the study of doping limits (r2SCAN, against HSE06's band edges) gives ordered Cd0.25Zn0.75O in #63 an n-type Fermi-level limit below E_C of -1.54 eV.
the study of doping limits (r2SCAN, against HSE06's band edges) gives Y3Cu3Sb4 in I-43d an n-type Fermi-level limit below E_C of -0.04 eV and a p-type dopability limit above the valence band edge of -0.61 eV.
the study of doping limits (r2SCAN, against HSE06's band edges) predicts that olivine Cd2GeO4 has an n-type Fermi-level limit below E_C of -1.27 eV.
the study of doping limits (r2SCAN+rVV10, against HSE06's band edges) predicts that AlNbCl8 in #12 has an n-type Fermi-level limit below E_C of -0.73 eV.
the study of doping limits (r2SCAN, against HSE06's band edges) gives Ca15OsO16 in #65 an n-type Fermi-level limit below E_C of 3.67 eV and a p-type dopability limit above the valence band edge of -0.63 eV.
the study of doping limits (r2SCAN+rVV10, against HSE06's band edges) predicts that BiS2 in C2/m has an n-type Fermi-level limit below E_C of 0.52 eV.
the study of doping limits (r2SCAN, against HSE06's band edges) gives NbO(PO4) in #129 an n-type Fermi-level limit below E_C of -0.78 eV.
the study of doping limits (r2SCAN, against HSE06's band edges) gives Ge2Si17 in #146 an n-type Fermi-level limit below E_C of -1.19 eV.
the study of doping limits (r2SCAN+rVV10, against HSE06's band edges) gives B1 BaTe an n-type Fermi-level limit below E_C of -1.39 eV and a p-type dopability limit above the valence band edge of -0.41 eV.
the study of doping limits (r2SCAN, against HSE06's band edges) gives Er2OS2 in #14 an n-type Fermi-level limit below E_C of 0.00 eV and a p-type dopability limit above the valence band edge of 0.10 eV.
the study of doping limits (r2SCAN, against HSE06's band edges) gives Al4TiO8 in #12 an n-type Fermi-level limit below E_C of 0.05 eV and a p-type dopability limit above the valence band edge of 2.01 eV.
the study of doping limits (r2SCAN, against HSE06's band edges) gives Ba6Cu4Sc3InO10S4 in #38 an n-type Fermi-level limit below E_C of 2.23 eV.